Q: What does GGA-PBE give for a sheet of TiSe2?
A: The electron affinity is 5.57 eV.

Task: estimate the HSE06@PBE result for the (100) surface of HfSiO4 (space group I-4m2) (7.5 Å film).
Answer: electron affinity 2.37 eV

Q: What does GGA-PBE give for the (100) surface of Ga4AlAs5 (space group #82) (film thickness 18.2 Å)?
A: The electron affinity is 3.59 eV.

Task: estimate the DFT-LDA result for the (010) surface of Ga3PAs2 (space group #44) (film thickness 17.8 Å).
Answer: electron affinity 4.18 eV

Q: What does RPBE give for a nanosheet of WS2 (tungsten disulphide)?
A: The electron affinity is 3.88 eV.

Task: estimate the HSE result for the (11-20) surface of delafossite copper indium oxide (film thickness 6.7 Å).
Answer: electron affinity 3.97 eV

Q: What does DFT-LDA give for a nanosheet of Bi2Te3 (bismuth(III) telluride) (space group #166) (2 layers thick)?
A: The electron affinity is 4.68 eV.
Measurements on Bi2Te3 (R-3m) find an electron affinity of 5.2 eV.

Q: What does GGA-PBEsol give for the (001) surface of LiScO2 (lithium scandate) (space group #92) (film thickness 4.9 Å)?
A: The electron affinity is 1.66 eV.

Task: estimate the HSE result for the (11-20) surface of YAl3N4 (space group #156) (film thickness 6.5 Å).
Answer: electron affinity 2.07 eV

Task: estimate the r²SCAN0 result for the (100) surface of ZrTiO4 (zirconium titanate) (space group #51) (film thickness 7.8 Å).
Answer: electron affinity 3.26 eV

Q: What does HSE give for the (11-20) surface of GaAlAs2 (space group #160) (film thickness 10.0 Å)?
A: The electron affinity is 4.16 eV.

Task: estimate the PW91 result for a sheet of ZrSnS4 (space group P2/m) (2 layers).
Answer: electron affinity 6.52 eV